Simulation summary

Crystal  Symmetry  Case  Theory  Result
B2NP  Pmc21  +3.6% biaxial strain in (001), no Poisson relaxation  r²SCAN0  calculated minimum direct band gap 2.641 eV
MgZnCuInS4  I-4  -  GGA-PBEsol  E_form -0.80 eV per atom